Calculated properties

## Sr3Zr2TiO9 in Cmmm, sheared by +2.25% between the [010] and [100] axes
DFT-PBEsol results
mean distance to the closest neighbouring atom: 2.119 Å
minimum first-shell coordination distance d_min of Ti: 1.913 Å
d_max from Ti to its first coordination shell: 2.023 Å